Cu2ZnSiTe2S2 in C2, no. 5 by r²SCAN -> electronic permittivity 8.79, ionic permittivity 2.28, refractive index 2.96, birefringence 0.153, reflectance below the gap 0.245, electronic polarisability 30.2 Å³ per formula unit
BaHfGe2O7 in C2, no. 5, at 300 kelvin by r²SCAN -> lattice thermal conductivity 4.2 W/(m K), isotopically pure lattice thermal conductivity 4.2 W/(m K), lattice thermal conductivity in 100 nm grains 3.0 W/(m K), lattice thermal diffusivity 1.9 mm²/s, isochoric heat capacity 2.18 MJ/(m³ K), heat capacity weighted anharmonic linewidth percent of frequency 2.0
TlCu2TaS4 (thallium copper tantalum sulfide) in Ama2, no. 40 by r²SCAN with spin–orbit coupling -> undoped Seebeck coefficient (900 K) 24 μV/K
CaRu3O12 in R3c by r²SCAN (remark: has imaginary modes; may be too low, without LO-TO splitting) -> highest phonon frequency 974 cm-1
Hf2N2Se in P6_3/mmc, no. 194, mobile holes (h⁺) by r²SCAN with spin–orbit coupling (remark: The undoped crystal's own electrons and holes change the coefficient by 10 μV/K or more up to 10¹⁸ per cm³ at 900 K, and the second set's often at heavier doping and lower temperature too. Those values hang on the gap, and on giving electrons and holes the same relaxation time. r2SCAN usually makes a gap too narrow. HSE06 gives these bands a gap of 1.42 eV) -> Seebeck coefficient at 900 K (doping 1e+18 per cm³) 508 μV/K, Seebeck coefficient at 900 K (doping 1e+19 per cm³) 417 μV/K, Seebeck coefficient at 900 K (doping 1e+20 per cm³) 234 μV/K, Seebeck coefficient at 900 K (doping 1e+21 per cm³) 98 μV/K
Y3(BO3)S3 in P-1, at 600 K by r²SCAN -> median free path (heat carriers) 13 nm, median speed (heat carriers) 3.1 km/s, median lifetime (heat carriers) 3.7 ps
BaMnF5 (barium manganese fluoride) in P2_12_12_1, no. 19 by r²SCAN+U -> rms displacement along one axis at 0 K (Ba) 0.040 Å, rms displacement along one axis at 0 K (Mn) 0.042 Å, rms displacement along one axis at 0 K (F) 0.067 Å
In2AlP3 (indium aluminum phosphide) in I-4m2, no. 119 by r²SCAN -> largest shear thickness coupling k2 0.0 %, largest clamped film e31f 0.03 C/m², largest harvesting figure 0 GPa